{"formula": "ScZrFe2", "sg": "#123", "xc": "r²SCAN", "interband contribution to ε2 at 3 eV": 14, "interband contribution to ε2 at 5 eV": 9.4}